{"formula": "Si2H6* → 2 SiH3* on F-precovered Rh(111) (11.9 F/nm²)", "case": "1.01 nm² cell", "xc": "RPBE//rev-vdW-DF2", "remark": "not checked against measurements; an adsorbed state may be short-lived; it may split as it lands", "reaction energy at infinite separation of the adsorbed species [eV]": 0.33}
{"formula": "the reaction Al(CH3)3* → Al(CH3)2* + CH3* on Al-terminated γ-TiAl(110) precovered with 8.8 Cl per nm²", "case": "1.37 nm² cell", "xc": "rev-vdW-DF2", "remark": "this method puts whole depositions too far uphill; the surface itself rearranges; the layer rearranges into a lower form than its reference; an adsorbed state may be short-lived; the layer has a lower arrangement that the search missed; the search may have missed a lower arrangement of the layer; may include a further rebuilding of the surface; the layer is metastable", "reaction energy at infinite separation of the adsorbed species [eV]": -0.56}
{"formula": "HCOOH(ads) → CHOH(ads) + O(ads) on acetylacetonate-covered Mo(321) (1.8 ligands/nm²)", "case": "1.67 nm² cell, acac: acetylacetonate", "xc": "optB88-vdW//rev-vdW-DF2", "remark": "not checked against measurements; the layer has a lower arrangement that the search missed", "reaction energy at infinite separation of the adsorbed species [eV]": -1.16}
{"formula": "reaction Ti(CH3CH(CH3)O)4* → Ti(CH3CH(CH3)O)3* + CH3CH(CH3)O* on Si-terminated C54-TiSi2(111)", "xc": "RPBE//rev-vdW-DF2", "remark": "this method puts whole depositions too far uphill", "reaction energy at infinite separation of the adsorbed species [eV]": -0.18}
{"formula": "a-As2Se3", "case": "reaction As-Se + H2 → As-H + H-Se of one molecule with one As-Se bond, at one 2.52 Å bond picked for a low product, with the attacked As bonded to 3 Se, and the leaving Se to 2 As at an angle of 87° to the bond", "xc": "r2SCAN on r2SCAN+rVV10 geometries", "remark": "the same calculation in r2SCAN+rVV10 missed its lab check on reaction energies; a learned potential made the glass", "reaction energy relative to the gas-phase molecule and the pristine glass (negative = exothermic) [eV]": 0.22}
{"formula": "hydrogen loss from adsorbed CH3CH(CH2)NC(CH2)NCH(CH3)CH3 (CH3CH(CH2)NC(CH2)NCH(CH3)CH3* → CH3CH(CH3)NC(CH2)NCH(CH2)CH2* + H*) on the Ni/Si-terminated NiSi(010) slab with bulk axes b < a < c", "xc": "optB88-vdW//rev-vdW-DF2", "remark": "not checked against measurements; the surface itself rearranges", "reaction energy at infinite separation of the adsorbed species [eV]": 0.37}
{"formula": "fluorinated monoclinic ZrO2(-111), with 18.0 F per nm²", "case": "ligand transfer F* + AlCl(CH3)2 → Cl* + AlF(CH3)2, which hands Cl to a top Zr atom (originally bonded to 5 F and 3 O; already with 2 Cl in place of as many F), 1.33 nm² cell", "xc": "rev-vdW-DF2//r2SCAN+rVV10", "remark": "not checked against measurements; the ligand ends on another atom; the starting surface has a lower form; the surface is metastable, as it has a lower form", "energy change of reaction, separated reactants to products after desorption [eV]": 0.10, "desorption energy of the product molecule [eV]": 0.89}
{"formula": "dissociation of adsorbed AlH(CH3) into adsorbed AlH and CH3 on the Al-terminated NiAl(100) surface", "xc": "r2SCAN+rVV10//rev-vdW-DF2", "remark": "this method puts whole depositions too far uphill", "reaction energy at infinite separation of the adsorbed species [eV]": -0.16}
{"formula": "the reaction AlCl2I* → AlClI* + Cl* on Al-terminated D023-ZrAl3(110)", "xc": "r2SCAN+rVV10//rev-vdW-DF2", "remark": "this method puts whole depositions too far uphill", "reaction energy at infinite separation of the adsorbed species [eV]": -0.03}
{"formula": "fluorine-covered rutile TiO2(110) slab with 5.2 atop and 5.2 bridge-site F atoms per nm²", "case": "etch step *TiF + *O + HF(g) + H2O(g) → *TiF-F + *O-H + H2O(g) (HF splitting its H-F bond over TiF and O, with H2O as the proton's relay), 1.15 nm² cell", "xc": "r2SCAN+rVV10", "remark": "not checked against measurements; sensitive to the slab's thickness; the product is barely a minimum; the surface is metastable, as it has a lower form", "reaction energy before product desorption, relative to the separated reactants [eV]": -0.07}
{"formula": "dissociation of adsorbed CH3C(CH2)N into adsorbed CH3CN and CH2 on Si-terminated CoSi2(111) with 2.7 preadsorbed Co atoms per nm²", "case": "1.12 nm² cell", "xc": "optB88-vdW//rev-vdW-DF2", "remark": "not checked against measurements", "reaction energy at infinite separation of the adsorbed species [eV]": 0.62}
{"formula": "the reaction Al(Me-amd)Cl2* → AlCl2* + Me-amd* on Al/Ru-terminated RuAl(110)", "case": "Me-amd: N,N'-dimethylacetamidinate", "xc": "optB88-vdW//rev-vdW-DF2", "remark": "this method puts whole depositions too far uphill", "reaction energy at infinite separation of the adsorbed species [eV]": 0.21}